Computed values

Rb5H4Cl [I4/mmm, #139], (001) face, 6.2 Å slab by DFT-PBE → calculated direct band gap 2.777 eV